When SiI2CH3 adsorbed on Cu(111) is calculated with rev-vdW-DF2 (remark: some starts fell apart, so it may be short-lived), the shortest I–Cu bond length between adsorbate and surface is 2.77 angstrom, the longest intra-adsorbate C-H bond length is 1.11 angstrom, the internal C-Si bond length of the adsorbate is 1.90 angstrom and the internal Si-I bond length of the adsorbate is 2.74 angstrom.